DFT results

| Compound | Space group | Theory | Remark | Formation energy [eV per atom] |
|---|---|---|---|---|
| Ag2AlCu2InZr2 | P-4m2 | MACE-MPA-0 (machine-learned potential) | - | -0.20 |
| Sr2LaNbO6 | I4/m | r2SCAN+D3(BJ) | - | -3.29 |
| AlGa5Sb6 | R3 | r2SCAN-L | doubtful: it includes the strain energy of another functional's geometry | -0.22 |
| GaInPSb | Pmm2 | DFT (r2SCAN) | - | -0.25 |